DFT results

Crystal, Functional, Remark, Solute segregation energy from the preferred site in bulk molybdenum (negative for binding) [eV]
W diffusion along the Σ13 (431)[-111] symmetric tilt grain boundary in bcc Mo, PBEsol, the same calculation in r2SCAN missed its lab check, 0.01